Heusler Co2MnSi (space group Fm-3m) by DFT (r2SCAN) → maximum local magnetic moment 3.08 Bohr magnetons, saturation magnetic polarisation Js 1.34 T, modulus of the electron spin polarization P(EF) 100 %, ferromagnetic stabilization energy relative to the lowest competing magnetic order 181.9 meV per magnetic atom; vs observed: ordered moment = 3.57 μB (Heusler, for Mn), saturation magnetisation = 1.27 T (full Heusler)